- Ba$_2$GeO$_4$ (Pna2$_1$, orthorhombic): HSE06 calculated electronic band gap 5.8 eV
- TaNb$_3$Ni$_2$ (Fmm2, orthorhombic): r²SCAN surface energy for the energetically favored orientation and termination 2.19 J/m^2, work function ϕ of the energetically favoured termination of the easiest-to-form crystal face 4.59 eV
- SnO$_2$ (P$\bar{3}$m1, trigonal): HSE06 calculated electronic band gap 3.8 eV [measured: SnO2 (phase not stated): band gap 3.5 eV (before swift heavy ion irradiation)]
- Ta3AlC (Cmcm), (130) surface: r²SCAN r2SCAN molecular adsorption energy of H$_2$ -0.68 eV